crystal & space group & method & result \\
\hline
triclinic C$_{12}$H$_{12}$CdCl$_2$N$_4$ & P$\bar{1}$ & r²SCAN+rVV10 & electrons per atom (filled shells, H 1s) 0.6; band centre from the valence band top (filled shells, H 1s) -5.65 eV; electrons per atom (filled shells, Cl 3p) 5.7; band centre from the valence band top (filled shells, Cl 3p) -1.72 eV \\
Pd2Ag13 & P-1 & DFT (r2SCAN) & electrons per atom (filled shells, Pd 4d) 9.6; band centre from the Fermi level (filled shells, Pd 4d) -2.16 eV; electrons per atom (filled shells, Ag 4d) 9.9; band centre from the Fermi level (filled shells, Ag 4d) -4.71 eV \\
rhombohedral TbGa$_3$(BO$_3$)$_4$ & R32 & DFT (r2SCAN) & electrons per atom (filled shells, B 2p) 1.0; band centre from the valence band top (filled shells, B 2p) -4.56 eV; electrons per atom (filled shells, O 2p) 4.9; band centre from the valence band top (filled shells, O 2p) -2.89 eV \\
monoclinic Fr$_2$K$_4$Fe$_2$O$_5$ & C2/m & r²SCAN+U & electrons per atom (filled shells, K 3p) 5.9; band centre from the valence band top (filled shells, K 3p) -13.45 eV; electrons per atom (filled shells, Fe 3d) 6.1; band centre from the valence band top (filled shells, Fe 3d) -3.10 eV; electrons per atom (filled shells, O 2p) 5.3; band centre from the valence band top (filled shells, O 2p) -1.84 eV \\
orthorhombic Ce$_3$HfO$_7$ & Cmcm & r²SCAN+U & electrons per atom (filled shells, O 2p) 4.8; band centre from the Fermi level (filled shells, O 2p) -3.95 eV \\
orthorhombic In$_3$Ga$_8$ & Immm & DFT (r2SCAN) & electrons per atom (filled shells, In 5s) 1.3; band centre from the Fermi level (filled shells, In 5s) -3.94 eV; electrons per atom (filled shells, In 5p) 1.3; band centre from the Fermi level (filled shells, In 5p) -3.79 eV; electrons per atom (filled shells, Ga 4s) 1.1; band centre from the Fermi level (filled shells, Ga 4s) -6.21 eV \\
Ta4C3 & R3m & DFT (r2SCAN) & electrons per atom (filled shells, Ta 5d) 3.8; band centre from the Fermi level (filled shells, Ta 5d) -3.92 eV; electrons per atom (filled shells, C 2p) 3.3; band centre from the Fermi level (filled shells, C 2p) -4.86 eV \\
Eu2VO4(SO4) & I-4m2 & DFT (r2SCAN) & electrons per atom (filled shells, S 3p) 1.2; band centre from the Fermi level (filled shells, S 3p) -9.05 eV; electrons per atom (filled shells, O 2p) 4.8; band centre from the Fermi level (filled shells, O 2p) -4.72 eV \\
tetragonal Sc$_2$AgGa$_9$ & P4/mmm & DFT (r2SCAN) & electrons per atom (filled shells, Ga 4p) 2.0; band centre from the Fermi level (filled shells, Ga 4p) -4.14 eV \\
triclinic Gd$_3$AlCrS$_7$ & P1 & DFT (r2SCAN) & electrons per atom (filled shells, Gd 5d) 1.8; electrons per atom (filled shells, Gd 4f) 7.1; band centre from the valence band top (filled shells, Gd 4f) -6.10 eV; electrons per atom (filled shells, Al 3p) 1.6; electrons per atom (filled shells, Cr 3d) 4.8; band centre from the valence band top (filled shells, Cr 3d) -2.54 eV \\
orthorhombic Gd$_3$NbO$_4$S$_3$ & Pna2$_1$ & DFT (r2SCAN) & electrons per atom (filled shells, O 2p) 4.8; band centre from the valence band top (filled shells, O 2p) -3.50 eV; electrons per atom (filled shells, S 3p) 4.7; band centre from the valence band top (filled shells, S 3p) -1.61 eV \\
monoclinic La$_6$Zn$_3$Al & P2$_1$/m & DFT (r2SCAN) & electrons per atom (filled shells, Al 3p) 2.0; band centre from the Fermi level (filled shells, Al 3p) -1.28 eV \\
orthorhombic Mg$_5$Ni$_6$Ga & Immm & DFT (r2SCAN) & electrons per atom (filled shells, Ni 3d) 9.1; band centre from the Fermi level (filled shells, Ni 3d) -1.87 eV; electrons per atom (filled shells, Ga 4s) 1.4; band centre from the Fermi level (filled shells, Ga 4s) -7.33 eV; electrons per atom (filled shells, Ga 4p) 3.1; band centre from the Fermi level (filled shells, Ga 4p) -3.69 eV \\
Y2FeNi3Ge4 & P-4m2 & DFT (r2SCAN) & electrons per atom (filled shells, Y 4d) 2.2; band centre from the Fermi level (filled shells, Y 4d) -2.82 eV; electrons per atom (filled shells, Fe 3d) 6.7; band centre from the Fermi level (filled shells, Fe 3d) -2.63 eV; electrons per atom (filled shells, Ni 3d) 8.9; band centre from the Fermi level (filled shells, Ni 3d) -2.17 eV \\
monoclinic Tl$_2$NpO$_2$Cl$_4$ & C2/m & r²SCAN+U & electrons per atom (filled shells, Np 5f) 3.8; band centre from the valence band top (filled shells, Np 5f) -1.59 eV; electrons per atom (filled shells, O 2p) 4.3; band centre from the valence band top (filled shells, O 2p) -2.93 eV; electrons per atom (filled shells, Cl 3p) 5.3; band centre from the valence band top (filled shells, Cl 3p) -1.38 eV \\
trigonal LaBi$_2$O$_6$ & P$\bar{3}$1m & DFT (r2SCAN) & electrons per atom (filled shells, Bi 6p) 1.1; band centre from the Fermi level (filled shells, Bi 6p) -5.45 eV; electrons per atom (filled shells, O 2p) 4.9; band centre from the Fermi level (filled shells, O 2p) -3.66 eV \\
orthorhombic CaBiGaB$_2$O$_7$ & Cmm2 & DFT (r2SCAN) & electrons per atom (filled shells, Ga 4p) 0.8; band centre from the valence band top (filled shells, Ga 4p) -4.35 eV; electrons per atom (filled shells, B 2p) 1.0; band centre from the valence band top (filled shells, B 2p) -5.27 eV; electrons per atom (filled shells, O 2p) 5.0; band centre from the valence band top (filled shells, O 2p) -3.04 eV \\
trigonal KPbRhCl$_6$ & P$\bar{3}$1c & r²SCAN+rVV10 & electrons per atom (filled shells, K 3p) 6.0; band centre from the valence band top (filled shells, K 3p) -12.35 eV; electrons per atom (filled shells, Pb 6s) 2.0; band centre from the valence band top (filled shells, Pb 6s) -6.50 eV; electrons per atom (filled shells, Pb 6p) 1.2; electrons per atom (filled shells, Rh 4d) 7.6 \\
cubic pyrochlore Ca$_2$Nb$_2$O$_7$ & - & DFT (r2SCAN) & electrons per atom (filled shells, Nb 4d) 2.5; band centre from the valence band top (filled shells, Nb 4d) -5.10 eV; electrons per atom (filled shells, O 2p) 5.0; band centre from the valence band top (filled shells, O 2p) -3.21 eV \\
orthorhombic ScHf$_3$Pt$_2$ & Pmc2$_1$ & DFT (r2SCAN) & electrons per atom (filled shells, Sc 3d) 1.8; band centre from the Fermi level (filled shells, Sc 3d) -1.88 eV; electrons per atom (filled shells, Hf 5d) 3.0; band centre from the Fermi level (filled shells, Hf 5d) -2.46 eV; electrons per atom (filled shells, Pt 5d) 8.7; band centre from the Fermi level (filled shells, Pt 5d) -4.37 eV \\
tetragonal Ca$_2$MgPd$_3$Sb$_4$ & P$\bar{4}$m2 & DFT (r2SCAN) & electrons per atom (filled shells, Pd 4d) 9.5; band centre from the Fermi level (filled shells, Pd 4d) -3.20 eV; electrons per atom (filled shells, Sb 5s) 1.7; band centre from the Fermi level (filled shells, Sb 5s) -9.61 eV; electrons per atom (filled shells, Sb 5p) 3.9; band centre from the Fermi level (filled shells, Sb 5p) -3.21 eV \\
K3Tl4AgCl8 & R-3m & r²SCAN+rVV10 & electrons per atom (filled shells, K 3p) 6.0; band centre from the valence band top (filled shells, K 3p) -12.02 eV; electrons per atom (filled shells, Tl 6s) 1.9; band centre from the valence band top (filled shells, Tl 6s) -3.39 eV; electrons per atom (filled shells, Tl 6p) 0.8; electrons per atom (filled shells, Ag 4d) 9.9 \\
tetragonal Sc$_2$TaNbGe$_2$ & P$\bar{4}$m2 & DFT (r2SCAN) & electrons per atom (filled shells, Ge 4s) 1.4; band centre from the Fermi level (filled shells, Ge 4s) -9.08 eV; electrons per atom (filled shells, Ge 4p) 3.3; band centre from the Fermi level (filled shells, Ge 4p) -2.87 eV \\
NaTlSiF6 & P312 & DFT (r2SCAN) & electrons per atom (filled shells, F 2p) 5.7; band centre from the valence band top (filled shells, F 2p) -2.88 eV \\